Simulation summary

crystal & symmetry & method & result \\
\hline
Ca1 F6 Mo1 & R-3, rhombohedral & r2SCAN+U & mean Ca Bader volume 12.0 Å³; mean Mo Bader volume 10.5 Å³; mean F Bader volume 17.1 Å³ \\
Al1 V1 Zr1 & Imma, orthorhombic & r2SCAN & elastic constant C11 162 GPa; elastic constant C12 64.9 GPa; elastic constant C13 82.8 GPa; elastic constant C22 216 GPa; elastic constant C23 74.1 GPa; elastic constant C33 195 GPa \\